When NPtV3 (C2/m) is calculated with r²SCAN, the dNN(V–N) is 1.96 Å and the dNN(V–Pt) is 2.67 Å.
We ran r²SCAN on AcCsO3Pt (C2/m) and found that its dNN(Pt–O) is 2.04 Å, its dNN(Ac–O) is 2.51 Å and its dNN(Cs–O) is 3.02 Å.